First-principles data

Q: What does GGA-PBEsol give for a neutral native oxygen interstitial (O_i) in orthorhombic NbO5Ta (space group Pmm2) (28-atom simulation cell)?
A: The net spin moment of the cell is 2 μB and the largest spin moment on one atom is 1.367 μB.

Task: estimate the LDA+U result for a neutral native manganese interstitial (Mn_i) in rhombohedral CdLi2Mn3O8 (space group R-3m) (28-atom simulation cell).
Answer: net spin moment of the cell 25 μB and largest spin moment on one atom 4.700 μB